DFT results

a manganese adatom on tantalum (110) was studied in r2SCAN+rVV10, where its nearest-neighbour distance to Ta at the saddle point for the most facile hop equals 2.65 Å, its height above the topmost atom of the clean surface at the saddle point of the lowest-barrier hop equals 2.15 Å, its q_Bader at the saddle point of the easiest hop equals 0.07 e and its Hirshfeld spin moment (absolute value) of the diffusing adatom at the top of the lowest hopping barrier equals 4.46 μ_B.

an isolated Mo adatom on two pseudomorphic Ta layers grown on Mo(110) was studied in r2SCAN+rVV10 (remark: the added element's arrangement is assumed), where its nearest-neighbour distance to Ta at the saddle point for the most facile hop equals 2.44 Å, its height above the topmost atom of the clean surface at the saddle point of the lowest-barrier hop equals 1.88 Å, its q_Bader at the saddle point of the easiest hop equals -0.34 e and its Hirshfeld spin moment (absolute value) of the diffusing adatom at the top of the lowest hopping barrier equals 0.96 μ_B.

a single Ta adatom on bare θ-TaN(0001), ending in Ta was studied in rev-vdW-DF2, where its nearest-neighbour distance to Ta at the saddle point for the most facile hop equals 2.59 Å, its height above the topmost atom of the clean surface at the saddle point of the lowest-barrier hop equals 2.05 Å, its q_Bader at the saddle point of the easiest hop equals -0.11 e and its Hirshfeld spin moment (absolute value) of the diffusing adatom at the top of the lowest hopping barrier equals 1.10 μ_B.

Within r2SCAN+rVV10, an individual ruthenium adatom on a two-monolayer pseudomorphic tantalum film on W(110) (remark: the added element's arrangement is assumed) is found to have a closest Ta separation at the energetically most favourable adsorption site of 2.42 Å, a height above the topmost atom of the clean surface at the most stable adsorption site of 1.76 Å, a net Bader charge at the lowest-energy adsorption site of -0.93 e and a Hirshfeld spin moment (absolute value) of the adsorbed atom at its global-minimum adsorption site of 0.00 μ_B.